DFT results

1. aqueous Mo-O scission with OH⁻ as the etching species (MoO2(OH)-OMoO2OH cluster for MoO3), hydrolysis reaction, 6 additional explicit waters, etchant concentration 1 mol/L: r²SCAN-D4/SMD//B3LYP-D4 (remark: this method missed its lab check; includes the metal's uptake of water; the metal may hold too few waters; forms with a further bridge, which can be much lower, were left out) ΔG of the reactant complex vs. separated reactants (25 °C) -107.5 kJ/mol, activation free energy ΔG‡ for breaking the Mo-O bond at 25 °C (referenced to infinitely separated reactants) -79.8 kJ/mol, relative Gibbs energy of the post-reaction complex (25 °C, separated reactants as zero) -100.6 kJ/mol
2. breaking of the Si–N bond in the SiCN model compound Si(CH3)2(NH2)-NHSiH3 by HF combined with H3PO4 under aqueous conditions, 3 more waters included explicitly, 1 mol dm⁻³ etchant with its components already associated, proceeds associatively: LC-ωPBE-D3(BJ)/SMD//B3LYP-D4 (remark: this method missed its lab check) ΔG of the reactant complex vs. separated reactants (25 °C) -32.8 kJ/mol, ΔG‡(TS1) vs. separated reactants (Si–F formation + H transfer, 25 °C) 0.8 kJ/mol, ΔG(INT1, adduct) at 25 °C relative to separated reactants -22.8 kJ/mol, ΔG of the second intermediate vs. separated reactants (adduct, 25 °C) -45.4 kJ/mol, relative Gibbs energy of the post-reaction complex (25 °C, separated reactants as zero) -52.7 kJ/mol